- Mo_W+V_S defect complex in free-standing 2H-WS$_{2}$ single layer: r²SCAN+rVV10 stable charge state at midgap Fermi level 0.00 e
- BF$_{3}$ adsorbed on the Ir(111) surface: optB88-vdW//rev-vdW-DF2 (remark: the same calculation in rev-vdW-DF2 missed its lab check) adsorption energy E$_{ads}$ (negative = bound) -0.27 eV, formation energy (gas-phase references: HF, BH$_{3}$, H$_{2}$) -4.50 eV
- diamond (carbon), oxygen-oxygen pair (O$_{C}$–O$_{C}$), charge +2, atom: O with 3 C at 1.53 Å, part of the defect: PBEsol ΔSCF on r²SCAN geometries (remark: such values missed their lab check) O 1s core-level shift with respect to the oxygen interstitial in the 0 charge state 3.90 eV
- reaction AlH2(Me-amd)* → AlH(Me-amd)* + H* on Al/Ir-terminated IrAl(110), Me-amd: N,N'-dimethylacetamidinate: r²SCAN+rVV10//rev-vdW-DF2 (remark: the same calculation in rev-vdW-DF2 missed its lab check; a bond is so stretched that an adsorbate may be little more than its pieces) E$_{TS}$ − E$_{IS}$, with the adsorbed reactant as initial state 0.18 eV
- gas-phase ion-pair formation e⁻ + n-C4F9 → C2F5⁻ + C2F4⁺ + e⁻, parent molecule: nonafluorobutyl radical: r²SCAN-D4//ωB97X-D3(BJ) (remark: not checked against measurements) thermochemical threshold at 0 K 9.50 eV
- cubic InSb (indium antimonide) (space group F$\bar{4}$3m), 1/6[11$\bar{2}$](111) slip, slip between the narrowly spaced planes (glide set), 3% out-of-plane tension, p–V-type work against that constant normal stress counted: r²SCAN slip vector magnitude 2.676 Å
- single Ru adatom on Cu(111) covered by one pseudomorphic Ir layer: r²SCAN+rVV10 (remark: functionals disagree on its spin; the added element's arrangement is assumed) shortest adatom–Ir bond length at the global-minimum site 2.40 Å, adatom z coordinate at its ground-state site, with the clean surface's topmost atom at z = 0 2.54 Å, Bader charge q in the most favorable site 0.27 e, abs(m$_{s}$) of the adatom from Hirshfeld partitioning, lowest-energy adsorption site 1.12 Bohr magnetons
- aqueous-phase [BaF(OH)(H$_{2}$O)$_{7}$], distorted tricapped trigonal prismatic, singlet: B3LYP-D4/C-PCM with no outer waters Ba–F bond distance 2.723 Å, Ba–O distance to the hydroxido ligand 2.630 Å, shortest Ba–OH2 bond length 2.871 Å, largest Ba–O$_{w}$ bond distance 3.028 Å
- the gas-phase dissociative ionization e⁻ + SiHI2 → SiHI⁺ + I + 2 e⁻: PBE0-D3(BJ)//ωB97X-D3(BJ) (remark: not checked against measurements) thermochemical threshold at 0 K 10.78 eV
- (10$\bar{1}$4) facet of MgCl$_{2}$, reaction Mg* + Cl* + HNMe2(g) → Mg(NMe2)* + HCl(g) at a top Mg atom (originally bonded to 5 Cl), 1.56 nm² surface cell: ωB97M-V//r²SCAN+rVV10 (remark: not checked against measurements) reaction energy of the ligand's uptake 1.09 eV
- [CoCl$_{3}$(OH)(H$_{2}$O)$_{2}$]⁻(aq), geometry: octahedral, multiplicity: 1: ωB97M-V/SMD//B3LYP-D4 with no outer waters (remark: a closed shell was kept, though an open one is lower) minimum Co–Cl Wiberg bond order 0.37, highest cobalt–chlorine Wiberg bond order 0.52, bond order between cobalt and coordinated OH⁻ from Wiberg analysis 0.51, minimum Co–water Wiberg bond order 0.25, Co–H₂O Wiberg bond order (highest value) 0.26
- a-Al$_{2}$O$_{3}$ (7.2 OH/nm²) bearing O-WCl$_{4}$* from O-H* + WCl$_{5}$ → O-WCl$_{4}$* + HCl, H2 adsorbed, 1.11 nm² supercell: ωB97M-V//r²SCAN+rVV10 (remark: not checked against measurements; one patch of a glass that a learned potential made; the precursor's own reaction is doubtful; the slab has a lower form) adsorption energy for molecular (undissociated) adsorption, negative if favourable -0.08 eV
- the asymmetric 50.1° grain boundary (2 -3 0)/(-2 8 -7) (Σ39) in L12 Ni3Si: r²SCAN + Landauer transport (remark: this method missed its lab check on pure metals' clean boundaries) specific resistance 8.03 fΩ m², average electron reflection coefficient, incident from the (2 $\bar{3}$ 0) grain 71.6 %, average electron reflection coefficient, incident from the ($\bar{2}$ 8 $\bar{7}$) grain 71.9 %, areal Landauer conductance 0.08930 ×10¹⁵ S/m²
- Ruddlesden-Popper form of Sr$_{2}$HfO$_{4}$, stress-free P42/ncm structure, axes of the undistorted Ruddlesden-Popper cell, a ≤ b: PBEsol a 4.111 Å, b lattice parameter 4.111 Å, cell parameter along the c axis 12.450 Å, cell volume per formula unit 105.20 Å3
- the gas-phase dissociative electron attachment e⁻ + Nb(NEt2)2 → Nb(NEt2) + NEt2⁻: ωB97M-V//ωB97X-D3(BJ) (remark: not checked against measurements) thermochemical threshold at 0 K 3.01 eV
- underdense amorphous InGaZnO$_{4}$ of density 4.75 g/cm³, Zn atom (bonded to 3 O; 3.23 Å from the defect) at an O vacancy (charge +2; the missing O was bonded to 1 In, 1 Ga and 1 Zn; nearest metals Zn at 2.0 Å, In at 2.3 Å, Ga at 2.9 Å, Zn at 3.2 Å and Ga at 3.3 Å): r²SCAN (remark: not checked against measurements; a learned potential made the glass; without the cell's charged background, about 0.2 eV higher per unit of positive charge; with the core hole its sign may differ) initial-state ΔBE(Zn 1s) vs. the Zn mean in the defect-free film 0.88 eV, Zn 1s binding energy shift in the initial-state approximation, relative to the same atom without the defect 0.04 eV
- β-silicon nitride, carbon-oxygen pair (C$_{Si}$–O$_{N}$), N site (3 × Si, 1.73–1.74 Å), q = -1: r²SCAN ⟨q$_{Bader}$⟩ over 3 N atoms at 1.9 Å from the defect centre -1.90 e, Bader effective charge of an individual Si atom at a distance of 2.5 Å from the defect center 3.12 e, Bader effective charge of an individual Si atom at a distance of 2.6 Å from the defect center 3.12 e, Bader effective charge of an individual Si atom at a distance of 2.9 Å from the defect center 3.07 e, Bader effective charge of an individual N atom at a distance of 3.1 Å from the defect center -2.31 e, Bader effective charge of an individual Si atom at a distance of 3.2 Å from the defect center 3.07 e
- free-standing (001) slab of monoclinic (P21/c) HfO$_{2}$ with 6 cation layers, 2×1 cell, bare, doped with 1 Ti for Hf per 53 Å² cell, dopants in the middle layers: LDA on r²SCAN+rVV10 geometries (remark: not checked against measurements) dissolution energy of rutile TiO$_{2}$ with displaced host cations forming monoclinic HfO$_{2}$ 0.315 eV per Ti, magnitude of the dopant-induced change in the vacuum potential step across the slab 0.02 eV
- In-Ga-Zn oxide (amorphous, 1:1:4 metal atomic ratio), O atom (of a hydroxyl; neighbours Zn at 2.02 Å (which has 4 O), Zn at 2.27 Å (5 O), In at 2.30 Å (6 O); H at 0.972 Å; 0.97 Å from the defect) at interstitial H (charge -1; as a hydroxyl; nearest metals Zn at 2.5 Å, In at 2.5 Å, Zn at 2.6 Å, Zn at 2.6 Å and In at 2.7 Å): LAK on r²SCAN geometries (remark: such values missed their lab check; a learned potential made the glass; it may ionize in a larger cell; metals trap two of the electrons, and in HSE06 such forms are almost never as stable as charge +1; includes a lasting rearrangement of the glass) nuclear quadrupole coupling constant C_Q of ¹⁷O -6.21 MHz, EFG asymmetry parameter η 0.38
- clean Co(0001) surface, reaction Ru(tmm)(CO)3 → Ru(tmm)(CO)2* + CO* (Ru(tmm)(CO)3 = tricarbonyl(trimethylenemethane)ruthenium) at a full inhibitor layer of acetic acid (bound by AcOH → C2H3O2* + ½ H2; 6.8 per nm²), in-plane cell area 1.47 nm², pressure of the gas 10 Pa: transition-state theory on r²SCAN+rVV10 (remark: not checked against measurements; a structure isn't fully relaxed; a surface atom is drawn up, over an unknown barrier; from a constrained structure, not a true saddle; the final products' energy is unknown; the inhibitors move aside, over an unknown barrier; with estimated vibrations) log10 of the net rate per site in s⁻¹ at 150 °C, ignoring competing reactions -35.3, log10 of the net rate per site in s⁻¹ at 250 °C, ignoring competing reactions -28.8, log10 of the net rate per site in s⁻¹ at 350 °C, ignoring competing reactions -24.3
- monoclinic HfO2 (space group P21/c), Y on Hf's site, charge -1, no free-carrier scattering, 1e20 defects/cm³, axes a < b < c: HSE06 (partly with r²SCAN force constants) + T-matrix and Boltzmann transport (remark: the same calculation in r2SCAN missed its lab check on dopants that give free carriers; the defect's scattering is probably a little low; the host's anharmonic force constants fit less well than usual) κ$_{L}$ along a at 300 K 12.6 W/(m K), lattice thermal conductivity along the b axis at 300 K 13.4 W/(m K), lattice thermal conductivity perpendicular to the ab plane at 300 K 10.7 W/(m K)
- porous organosilicate glass (SiCOH) with two methyl groups to three Si (modelled as Si27C18O45H54), one HF molecule: r²SCAN on r²SCAN+rVV10 geometries (remark: not checked against measurements; the glass is a bond-switching model) ΔE$_{sol}$ (free gas → lowest-energy site, negative if exothermic, median over 5 cells) -0.43 eV
- gaseous Si(NEt2), name: (diethylamido)silicon: B2GP-PLYP-D3(BJ)//ωB97X-D3(BJ) (remark: not checked against measurements) vertical ionization potential 6.26 eV, adiabatic IP 6.05 eV
- YAl3N4 (space group Cm), Ti on Al's site, an ordered alloy, on the 2a site with 4 N neighbours at a mean 1.95 Å: HSE06 (remark: this method missed its lab check on levels) ZPL (h⁺ capture at q = 0) 2.96 eV, Franck–Condon shift for hole capture at charge 0 0.84 eV, mean energy of the phonons coupled to hole capture by a centre of charge 0 80 meV, S (Huang–Rhys, lower bound) for h⁺ capture at q = 0 10.5, classical NMP hole-capture barrier (initial charge state 0) 1.34 eV, vertical emission energy for radiative hole capture by the 0 state 2.12 eV